Simulation summary

* hexagonal Zr2Ru12Si7 [P-6, hexagonal], neutral interstitial zirconium, 42-site supercell: HSE06 density of states within about 0.4 eV of the Fermi energy 0.476 states/eV per atom
* tetragonal PtPd12Sn3 [P4/mmm, tetragonal], neutral vacant palladium site (site 3 of 5), 32-site supercell: HSE06 calculated E_LUMO − E_HOMO 0.000 eV
* tetragonal Sr3Zr2RuO9 [P4/mmm, tetragonal]: HSE12s density of states within about 0.4 eV of the Fermi energy 0.002 states/eV per atom, largest on-site spin moment 1.292 Bohr magnetons
* tetragonal Ta5RhPt4 [P4/mmm, tetragonal], (101) facet, 5.5 Å thick layer: r2SCAN density of states within about 0.2 eV of the Fermi energy 0.721 states/eV per atom
* BaCdO2 [Pnma], (001) surface, 17.9 Å film: HSE06 average nearest-neighbour interatomic distance 2.301 angstrom, film thickness (nucleus to nucleus) 16.87 angstrom, min. internuclear distance 2.081 angstrom
* post-perovskite MgGeO3 [Cmcm], Si substituting for O (4-fold site), 1 in 30: r2SCAN substitution energy E_sub 8.85 eV
* RuTlF6 [R-3m], (11-20) surface, 11.5 Å film: PBEsol largest on-site spin moment 2.074 Bohr magnetons
* monoclinic HfSbSe4 [C2/m, monoclinic], nanosheet, layer count 1: r²SCAN-L calculated energy band gap 0.00 eV
* hexagonal ScNi2Sb [P63/mmc, hexagonal], (10-10) facet, 10.9 Å thick layer: LDA density of states within about 0.2 eV of the Fermi energy 0.692 states/eV per atom
* tetragonal EuAu2Ge2 [I4/mmm, tetragonal], (100) facet, 4.4 Å thick layer: LDA+U+SOC net magnetic moment μ 1.43 μB per atom
* Co2Ni [I4/mmm], (110) surface, 8.6 Å film: MEAM (force field) surface formation energy 1.99 J/m^2
* monoclinic MgPbSn2Te4 [P2/m, monoclinic], antimony substituting for lead, 1-in-4 replacement: N12 (remark: doubtful: it includes the strain energy of another functional's geometry) substitution energy E_sub 0.82 eV
* trigonal BaMnZnF6 [P312, trigonal], neutral vacant fluorine site, 27-site supercell: evGW0@r²SCAN calculated largest gap near E_F 3.597 eV, calculated E_LUMO − E_HOMO 3.597 eV
* monoclinic NaAgF2 [C2/m, monoclinic], (100) facet, 13.6 Å thick layer: r2SCAN VBM depth below vacuum 6.05 eV
* tetragonal Ti2WCr3 [P4/mmm, tetragonal]: PBEsol+SOC net magnetic moment μ 0.25 μB per atom
* orthorhombic Rb2PdO2 [Cmc21, orthorhombic]: WC calculated smallest direct gap 1.170 eV